DFT results

Formula & Symmetry & Case & Theory & κ_lat (a axis) [W/(m·K)] & Lattice thermal conductivity along [010] [W/(m·K)] & κ_L along c [W/(m·K)] \\
\hline
Au2BaO16S4 & No. 12 & T/K = 300 & r²SCAN & 0.72 & 3.4 & 1.1 \\
Sc2(SeO3)3 & P63/m & at 300 K & r²SCAN & 0.90 & 0.90 & 3.2 \\